Computed values

## rocksalt MgO/CaO (110) superlattice, alternating layers 2 and 2 cation planes thick, mechanically free
LDA results
remark: not checked against measurements
energy relative to 0.5 rock-salt MgO + 0.5 rock-salt CaO: 166.7 meV per formula unit